PbCl2-type BaCl2; r²SCAN+rVV10; density 3.99 g/cm³; ΔE vs. competing phases -2892 meV/atom; atomisation energy per atom 4.65 eV per atom [lab value: density = 3.9 g/cm³ (given as relative density), cohesive energy = 4.42 eV per atom (heats of formation)]
RuAsSe (P21/c); r²SCAN+rVV10; density 8.06 g/cm³; ΔE vs. competing phases 58 meV/atom; atomisation energy per atom 4.64 eV per atom [lab value: density = 8.11 g/cm³ (arsenopyrite type, 298 K, X-ray density)]
β-Li3VO4; r²SCAN; density 2.69 g/cm³; ΔE vs. competing phases -154 meV/atom; atomisation energy per atom 5.15 eV per atom
ThIr2As (Cmcm); r²SCAN; density 14.88 g/cm³; ΔE vs. competing phases 57 meV/atom; atomisation energy per atom 6.63 eV per atom; DOS at the Fermi level 0.60 per eV per atom
Hf6Os5Ag2 (I4/mmm); r²SCAN; density 16.47 g/cm³; atomisation energy per atom 7.08 eV per atom; DOS at the Fermi level 0.245 per eV per atom
NbIr (P4/mmm); PBEsol; density 15.22 g/cm³; ΔE vs. competing phases -2 meV/atom; DOS at the Fermi level 0.79 per eV per atom [lab value: density = 15.2 g/cm³ (L1_0)]
KHgSnNb3S6 (P6_3); r²SCAN+rVV10; density 5.49 g/cm³; ΔE vs. competing phases 119 meV/atom; atomisation energy per atom 4.73 eV per atom; DOS at the Fermi level 0.23 per eV per atom
Ti3Os5Ge2 (P4/mbm), spin-paired calculation; r²SCAN; density 13.55 g/cm³; atomisation energy per atom 6.41 eV per atom; DOS at the Fermi level 0.222 per eV per atom
Lu3NiRh2 (P4/mmm); r²SCAN; density 11.99 g/cm³; ΔE vs. competing phases 20 meV/atom; atomisation energy per atom 5.56 eV per atom; DOS at the Fermi level 0.45 per eV per atom
TiPd2Be (Fm-3m); r²SCAN; density 8.21 g/cm³; ΔE vs. competing phases 85 meV/atom; atomisation energy per atom 4.67 eV per atom; DOS at the Fermi level 0.63 per eV per atom
Ti3SiB5 (Cmcm); r²SCAN; density 4.45 g/cm³; ΔE vs. competing phases 60 meV/atom; atomisation energy per atom 6.48 eV per atom; DOS at the Fermi level 0.22 per eV per atom
Cs2CdO2 (I4/mmm); r²SCAN+rVV10; density 4.97 g/cm³; ΔE vs. competing phases 65 meV/atom; atomisation energy per atom 2.95 eV per atom
V2W9Sn (I4/mmm); r²SCAN; density 16.02 g/cm³; ΔE vs. competing phases 37 meV/atom; atomisation energy per atom 7.06 eV per atom; DOS at the Fermi level 0.44 per eV per atom
palmierite-type Sr3V2O8; r²SCAN; density 4.48 g/cm³; ΔE vs. competing phases -89 meV/atom; atomisation energy per atom 5.99 eV per atom
BSe (C2/m); vdW-DF-cx; density 4.52 g/cm³; ΔE vs. competing phases -74 meV/atom
BaIr2As2 (I4/mmm); r²SCAN+rVV10; density 10.53 g/cm³; atomisation energy per atom 5.46 eV per atom; DOS at the Fermi level 0.535 per eV per atom
Ba2Fe2GeO7 (P21); r²SCAN+U; density 4.83 g/cm³; ΔE vs. competing phases 1 meV/atom
Ca3LaSb3 (R-3); r²SCAN+rVV10; density 4.20 g/cm³; ΔE vs. competing phases 134 meV/atom; atomisation energy per atom 3.94 eV per atom
BiSiAsO5 (P21); r²SCAN; density 4.86 g/cm³; ΔE vs. competing phases 71 meV/atom; atomisation energy per atom 4.90 eV per atom
Zn2GeSiAs4 (I-4); r²SCAN; density 5.01 g/cm³; ΔE vs. competing phases 0 meV/atom; atomisation energy per atom 3.13 eV per atom
Sr7Pd8AuF48 (P-1); r²SCAN; density 4.52 g/cm³; ΔE vs. competing phases 39 meV/atom; atomisation energy per atom 3.78 eV per atom
NaBa2Y2Os6Si6 (I4/mmm); r²SCAN; density 8.00 g/cm³; ΔE vs. competing phases -7 meV/atom; atomisation energy per atom 5.93 eV per atom; DOS at the Fermi level 0.42 per eV per atom
Li12Mg5Zn4S15 (Imm2); r²SCAN; density 2.39 g/cm³; ΔE vs. competing phases 23 meV/atom; atomisation energy per atom 3.57 eV per atom
La6Zn2O6Te2Se3 (I-4m2); r²SCAN; density 6.20 g/cm³; ΔE vs. competing phases 4 meV/atom; atomisation energy per atom 5.74 eV per atom